First-principles data

compound & symmetry & functional & remark & electron effective mass [m_0] \\
\hline
Cs$_2$MgSn & Cmcm & r2SCAN meta-GGA & - & 0.51 \\
SnCd$_2$HgS$_4$ & I-4 & DFT-LDA & - & 0.34 \\
CdGaAsS & R3m & GLLB-SC & - & 0.07 \\
InAl$_5$P$_2$BiAs$_3$ & P1 & GGA-PBEsol & doubtful & 0.33 \\
LuBiO$_4$ & C2/c & r2SCAN meta-GGA & - & 0.29 \\
ordered Mg$_{0.5}$Hg$_{0.5}$S & Pmn2$_1$ & r2SCAN meta-GGA & - & 0.20 \\
Te4As3PS2 & Cm & r2SCAN+D3(BJ) & - & 0.14 \\
Al$_2$Ga$_3$P$_2$As$_3$ & Cm & r2SCAN+D3(BJ) & doubtful & 0.34 \\